PET-MAD-S 1.6 (machine-learned potential) predicts that Ge on the C site in rock-salt zirconium carbide (substituted fraction x = 1/16) has a substitution energy of 2.5 eV.
vdW-DF-cx predicts that Sn on the Al site (site 2 of 5) in In₂Al₅As₇ (space group Cm) (substituted fraction x = 1/15) (remark: doubtful: it includes the strain energy of another functional's geometry) has a substitution energy of 1.5 eV.
r2SCAN+SOC predicts that In substituting for Cd (next to 2 Se and 2 Te) in MgCd2SeTe2 (space group Imm2) (1 in 10) (remark: doubtful: it includes the strain energy of another functional's geometry) has a substitution energy of 1.0 eV.
PET-MAD-S 1.6 (machine-learned potential) gives Ge on the In site (site 1 of 2) in Pd₁₂In₃Sn (space group P4/mmm) (substituted fraction x = 1/6) a substitution energy of 0.5 eV.
MACE-MPA-0 (machine-learned potential) gives Au on the Ge site (site 1 of 2) in hexagonal germanium selenide (substituted fraction x = 1/16) (remark: doubtful: it includes the strain energy of another functional's geometry) a substitution energy of 0.8 eV.
r2SCAN meta-GGA predicts that Na on the La site (site 1 of 2) in bixbyite lanthana (substituted fraction x = 1/16) (remark: doubtful: it includes the strain energy of another functional's geometry) has a substitution energy of 9.3 eV.
r2SCAN meta-GGA gives Sn substituting for Al in Pt2CuAl (space group P4/mmm) (1 in 8) a substitution energy of 1.7 eV.
r2SCAN+D3(BJ) predicts that As on the Te site in HfTaSe₃Te (space group P3m1) (substituted fraction x = 1/4) (remark: doubtful) has a substitution energy of 0.3 eV.